formula; system; method; remark; Pt 4f7/2 BE (vs. E_vac of the adsorbate-free surface, one-point calibration to experiment) [eV]
amorphous Al2O3 with 7.2 F per nm²; Pt atom (bonded to 8 C) of intact adsorbed Pt(MeCp)Me3, coverage 0.90 per nm²; PBEsol ΔSCF on r2SCAN+rVV10 geometries; "its lab check passed, but had no case like this; one small patch, and a learned potential made the glass; the surface is metastable, as it has a lower form; its calibration, in a metal, may not carry over; less sure for a transition metal in a compound"; 79.46